Compound	System	Functional	Remark	Core-level Hf 4f7/2 binding energy (from the vacuum level of the adsorbate-free surface, calibrated to one measured line) [eV]
aminated (001) surface of monoclinic HfO<sub>2</sub> with 3.8 bridging NH<sub>2</sub> and 3.8 bridging OH groups per nm²	surface Hf atom (bonded to 5 O and N, and to O of the adsorbate; 1.3 Å below the adsorbate-free surface's top heavy atom) beside intact adsorbed RuO4, adsorption density 0.95 nm⁻²	HSE06 ΔSCF on r2SCAN+rVV10 geometries	its lab check passed, but had no case like this; the surface is metastable, as it has a lower form; its calibration, in a metal, may not carry over; less sure for a transition metal in a compound	20.62